First-principles data

Formula, Symmetry, System, Method, Result
CoNi2, P-3m1, -, PET-OMat-S (machine-learned potential), lowest optical phonon at the zone centre (negative if imaginary) 120.7 cm⁻¹
CaScSe2(110), P4/mmm, slab thickness = 11.2 Å, DFT (PBEsol), surface energy 0.43 J/m²
Nb2PdAl3(10-10), P6_3/mmc, slab thickness = 9.0 Å, DFT (r2SCAN), density of states within about 0.2 eV of the Fermi level 0.645 states/eV per atom
ScNi2Sb, P6_3/mmc, -, PBEsol+DMFT, calculated band gap 0.00 eV